DFT results

kesterite SnBeCu2Se4, Cu_Be center by HSE06 => (1-/0) acceptor level above the valence band 0.41 eV, (1-/0) acceptor level below the conduction band 0.79 eV
triclinic In3AsSe6 [P-1], N_Se center, 2i position, fractional coordinates 0.29, 0.34, 0.86 by HSE06 (remark: further charges may be stable) => (0/1+) donor level above the valence band 0.09 eV, (0/1+) donor level below the conduction band 1.32 eV, (1-/0) acceptor level above the valence band 0.16 eV, (1-/0) acceptor level below the conduction band 1.26 eV